First-principles data

compound; symmetry; system; functional; result
TiRuAl2; F-43m, cubic; -1.2% biaxial strain in the (001) plane; DFT-PBEsol; computed band gap 0.48 eV
PdNi4; I4/m, tetragonal; -; DFT (LDA); computed band gap 0.00 eV
ordered Cu2MgSi0.5Ge0.5S4; Pm, monoclinic; -; DFT-PBEsol; bulk modulus 80 GPa
tialite (Al2TiO5); -; +1% uniaxial strain along [001]; DFT-HSE06; computed smallest direct gap 5.030 eV
SrCaAlNbO6; F-43m, cubic; -; MACE-MPA-0 (machine-learned potential); bulk modulus 168 GPa
NbAu2; P6/mmm; at 12 GPa; DFT-PBEsol; lowest optical phonon at the zone centre (negative if imaginary) 59.65 cm⁻¹
ordered CuBr1.5Cl0.5; Pm, monoclinic; on the lattice of Ag2Br3Cl; r2SCAN+D3(BJ); net moment 0.33 μB per atom
CaCuO2; P4/mmm, tetragonal; -2% uniaxial strain along [100]; rev-vdW-DF2; "density of states within about 0.2 eV of the Fermi level 0.177 states/eV per atom; mean Fermi velocity 6.716 10⁵ m/s; energy relative to the unstrained cell 3.810 meV/atom; uniaxial stress, positive in tension -5.077 GPa"
CdTiWO6; P312; -; DFT-HSE06; energy of formation -2.29 eV per atom
Cd4SrO5; I4/m, tetragonal; -; TPSS; mean electron mass 0.18 electron masses
Cu2Bi2O2SSe; P4mm, tetragonal; -; rVV10; volume 17.5 Å³ per atom
Ca6Ni3Pd2Rh; Immm; -; r2SCAN+rVV10; "density of states within about 0.4 eV of the Fermi level 0.480 states/eV per atom; energy of mixing from Ca2NiPd and Ca2NiRh in the Fm-3m structure 2.876 meV/atom"